[r2SCAN+rVV10 with HSE06 band edges] ZnO (11-20) (P6_3mc)/Cu3TaS4 (100) (P-43m): valence offset (film less substrate) = -0.46 eV, conduction offset (film less substrate) = -0.79 eV
[DFT-r2SCAN] RhSi/Si (110), with interfacial Pd: interface energy = 0.87 J/m²
[r2SCAN with hybrid band edges] amorphous Zr0.8Sc0.2O1.9 on 4H-SiC (remark: a learned potential made the glass): hole barrier = 2.132 eV
[DFT-r2SCAN] crystalline W3Mo on amorphous ZrO2 with 2 O/nm² between them (remark: a learned potential made the glass): work function of the parted electrode = 4.982 eV, unrelaxed work of separation = 3.304 J/m²